DFT results

1. Pb2TiSnO6 in I4mm, +1.5% equibiaxial strain in (001), other strain components zero: revPBE harmonic average of the effective mass of holes over crystal directions 0.875 mₑ, energy relative to the unstrained structure 4.445 meV per atom, ⟨σ_∥⟩ (tension positive) 3.029 GPa
2. CaIn in Pm-3m: PBEsol average DOS within approximately ±0.2 eV of the Fermi level 0.480 states/eV per atom, average Fermi velocity 8.803 10⁵ m/s